Simulation summary

compound  symmetry  functional  result
Al8Cu4Tm  I4/mmm  r2SCAN meta-GGA  mean Bader charge (Tm) 1.40 e; mean Bader charge (Cu) -1.53 e; mean Bader charge (Al) 0.59 e
Ni2MnZr2  Immm  r2SCAN meta-GGA  mean Bader basin volume (Zr) 15.3 Å³; mean Bader basin volume (Mn) 15.2 Å³; mean Bader basin volume (Ni) 17.5 Å³
PtOF2  Pca21  r2SCAN+rVV10 shifted to the HSE06 gap  refractive index at 589 nm (along a) 2.53; refractive index at 589 nm (along b) 2.38; refractive index at 589 nm (along c) 2.49
ZrCaAs2  R-3m  r2SCAN meta-GGA  elastic constant (C11) 145 GPa; elastic constant (C12) 37.7 GPa; elastic constant (C13) 49.3 GPa; elastic constant (C33) 130 GPa; elastic constant (C44) 62.8 GPa; elastic constant (C14) 19.7 GPa
MnHf8Te6  Pmmn  r2SCAN+rVV10  volume 24.8 Å³ per atom
Zn2GaAl  C2/m  r2SCAN meta-GGA  elastic constant (C46) -16.6 GPa
AlZr2Si  Amm2  r2SCAN meta-GGA  field gradient Vzz (Al) 0.87 ×10²¹ V/m²; field gradient's asymmetry (Al) 0.41; quadrupole coupling size (Al) 3.08 MHz; highest NQR line (Al) 0.896 MHz; field gradient Vzz (Si) -0.64 ×10²¹ V/m²; field gradient's asymmetry (Si) 0.10
Ga3Cu3Te4Se2  C2  r2SCAN+rVV10  bulk modulus 62 GPa
Pd2Cu2Au7  Immm  r2SCAN meta-GGA  interband ε2 (3 eV) 9.1; interband ε2 (5 eV) 4.9
PaFe2CdO6  P1  r2SCAN+U  other spins edge below the valence band top 0.92 eV; other spins edge above the conduction band bottom 0.46 eV
VNbO4  P2/c  r2SCAN+U shifted to the HSE06 gap  refractive index at long wavelengths 2.32; electronic permittivity 5.36; refractive index at 589 nm 2.42; birefringence at long wavelengths 0.127; birefringence at 589 nm 0.164; Abbe number 15
InCu5Si  P4/mmm  r2SCAN meta-GGA  plasma frequency 7.76 eV; rms Fermi velocity 10.1 ×10⁵ m/s; resistivity times mean free path 8.50 ×10⁻¹⁶ Ω m²; lowest plasma frequency 7.09 eV; highest plasma frequency 8.07 eV; resistivity times mean free path along best axis 7.84 ×10⁻¹⁶ Ω m²